## RuPd4Pt15 [P4/mmm]
DFT-r2SCAN results
size of the spin moment per ruthenium atom with spin-orbit interaction included: 1.51 μB

## ZrTi5Sn3 [P63/mcm]
DFT-r2SCAN results
size of the spin moment per zirconium atom with spin-orbit interaction included: 0.18 μB